DFT results

With RPBE on r²SCAN+rVV10 geometries, we obtain for the short-circuited TiN(111)/wz-Al0.67Sc0.33N(0001)/TiN(111) heterostructure with each electrode terminated by its Ti plane (8 cation planes thick, ordered alloy with zigzag chains of the rarer cation, rock-salt TiN strained to fit the film, abrupt single-domain model, with 2/3 N added for each outermost cation at its top interface, polarized toward the top interface) (remark: the same calculation in HSE06 missed its lab check; the electrode is strained by up to 5.6%) an electron barrier (interface that the polarization points away from) of 0.53 eV, an electron barrier (interface that the polarization points toward) of 1.57 eV, a hole barrier (interface that the polarization points away from) of 2.46 eV and a hole barrier (interface that the polarization points toward) of 1.42 eV.
With PBEsol with a finer k-mesh on r²SCAN+rVV10 geometries, we obtain for a shorted capacitor of wurtzite GaN (0001) between Ru(0001) electrodes (8 cation planes thick, hcp Ru strained to fit the film, abrupt single-domain model) (remark: the same calculation in HSE06 missed its lab check; in GaN, electron barriers came out too high and hole barriers too low) an electron barrier (interface that the polarization points away from) of 0.75 eV, an electron barrier (interface that the polarization points toward) of 1.22 eV, a hole barrier (interface that the polarization points away from) of 1.14 eV and a hole barrier (interface that the polarization points toward) of 0.67 eV.